Computed values

Task: estimate the ωB97M-V/SMD//B3LYP-D4 result for the second intermediate in the aqueous oxidation of the Ge-Sn bond of GeF3-SnH3 (a cluster model of GeSn) by HO2⁻ (3 further explicit waters, etchant at 1 mol/L, multistep oxidation; at this point: adduct).
Answer: Ge-Sn Wiberg bond order (bond to the leaving group) 0.85, intrinsic atomic orbital charge on the central Ge 1.35 e and intrinsic atomic orbital charge on the leaving Sn 0.49 e